DFT results

NaNbS₂ (P6₃/mmc), +3% isotropic strain within the (10-10) plane | PET-OMAD-S (machine-learned potential) (remark: without LO-TO splitting) | highest Γ-point phonon frequency 385 cm^-1
lanthanum oxysulfide (P-3m1), using the Ho₂O₂S cell parameters | MACE-MPA-0 (machine-learned potential) (remark: without LO-TO splitting) | highest Γ-point phonon frequency 452 cm^-1